DFT results

r2SCAN run on amorphous oxide of Ga and Zn in the atomic ratio 2:1, Ga atom (bonded to 5 O; to 4 O without the defect; 2.52 Å from the defect) at interstitial H (charge -1; as a hydroxyl; nearest metals Ga at 2.3 Å, Zn at 2.4 Å, Ga at 2.5 Å, Ga at 2.5 Å and Zn at 2.7 Å) (remark: such values missed their lab check; a learned potential made the glass; metals trap two of the electrons; includes a lasting rearrangement of the glass) finished: ⁷¹Ga quadrupolar coupling constant C_Q = -15.9 MHz, asymmetry parameter η of the electric field gradient tensor = 0.53